Simulation summary

Q: What does HSE06@PBE give for a (110)-oriented surface of chalcopyrite magnesium germanium diphosphide (4.1 Å thick)?
A: The ionization potential is 6.08 eV.

Task: estimate the DFT-PBEsol result for MgCd₃Zn₂O₆ [P3m1, No. 156].
Answer: formation energy -1.41 eV per atom

Q: What does HSEsol give for a (110)-oriented slab of gallium bismide (about 9 Å thick, with antimony in place of the outermost bismuth)?
A: The calculated smallest direct gap is 0.687 eV.

Task: estimate the DFT-PBE result for Sn₂CSi₉ [P3, No. 143].
Answer: density 3.437 g/cm³, mean distance to the nearest neighbour 2.225 Å, lattice constant a 6.659 Å, lattice constant c 6.318 Å, mean distance from Sn to its 4 nearest neighbours 2.654 Å and mean distance from C to its 4 nearest neighbours 1.962 Å

Q: What does PET-OMat-S (machine-learned potential) give for Ti₁₂BCSi₄ [P6̄2m, No. 189]?
A: The elastic constant C44 is 107.9 GPa, the highest zone-centre vibration of the computed cell is 588.8 cm⁻¹, the energy of mixing from Ti6BSi2 and Ti6CSi2 in the P-62m structure is -1.756 meV/atom, the Poisson's ratio (Hill average) is 0.239, the longitudinal speed of sound in a polycrystal is 7.769 km/s and the transverse speed of sound in a polycrystal is 4.551 km/s.

Task: estimate the DFT-PBE result for a (101̄0)-oriented surface of Ti₂CO [R3̄m, No. 166] (4.3 Å thick).
Answer: work function 3.70 eV

Experiment gives SiO2 (α-tridymite) a density of 2.27 g/cm³ (298 K).
Task: estimate the DFT-PBE result for silicon dioxide [Pna2₁, No. 33].
Answer: lattice constant a 5.137 Å, lattice constant b 7.130 Å, lattice constant c 5.097 Å, density 2.138 g/cm³, mean distance to the nearest neighbour 1.625 Å and shortest distance between two atoms 1.625 Å

Q: What does WC give for a neutral vacancy on the Si sublattice (next to 3 Mo, 5 Si and 2 W) in W₂MoSi₆ [Fmmm, No. 69] (27-atom simulation cell, with respect to the elemental phases) (remark: doubtful: it includes the strain energy of another functional's geometry)?
A: The formation energy is 3.04 eV.

Q: What does DFT-PBE give for Sn substituting for Ge (site 2 of 9) in Si3Ge9N16 [P1] (1 in 9)?
A: The lattice constant a is 5.969 Å, the lattice constant b is 8.227 Å, the lattice constant c is 8.227 Å, the mean distance from the doped site to its 4 nearest neighbours is 2.016 Å and the change in volume per atom is 2.535 %.

Task: estimate the DFT-PBEsol result for ordered In₀.₅Ga₀.₅As₀.₅Sb₀.₅ [R3m, No. 160].
Answer: volume 28.4 Å³ per atom

Q: What does DFT (LDA) give for ordered LiBr₀.₅Cl₀.₅ [P4/mmm, No. 123]?
A: The volume is 17.2 Å³ per atom.

Task: estimate the DFT-PBE result for W₂MoS₃O₆ [Cmmm, No. 65].
Answer: density of states within about 0.4 eV of the Fermi level 0.351 states/eV per atom

Task: estimate the DFT (LDA) result for a neutral Ge-on-Te antisite in ordered GeS₀.₅Te₀.₅ [R3m, No. 160] (28-atom supercell).
Answer: calculated widest gap near the Fermi level 0.548 eV and calculated gap between filled and empty levels 0.000 eV

Q: What does DFT-PBEsol give for a neutral Sb-on-As antisite (site 3 of 3) in In3AlAs3Sb [R3m] (32-atom cell)?
A: The calculated gap between filled and empty levels is 0.000 eV.

Q: What does PBE+D3(BJ) give for a neutral Ge vacancy in GeO2 [I41/amd] (30-atom cell, Ge-rich) (remark: doubtful: it includes the strain energy of another functional's geometry)?
A: The formation energy is 11.03 eV.

Task: estimate the DFT-PBE result for a (110)-oriented surface of gadolinium(II) oxide [F4̄3m, No. 216] (5.7 Å thick) (remark: not the ground state).
Answer: mean distance to the nearest neighbour 2.207 Å, distance between the film's outermost nuclei 3.513 Å and shortest distance between two atoms 2.180 Å